Calculated properties

According to vdW-DF2, WOCl4 adsorbed on the clean Ru(0001) surface (coverage 0.99 per nm², reacted: split into WOCl3 (on Ru) and Cl (on Ru), 1 W-Cl bond opened) (remark: the same calculation in r2SCAN+rVV10 missed its lab check) has a reactive adsorption energy from the gas (negative if exothermic) of -3.23 eV.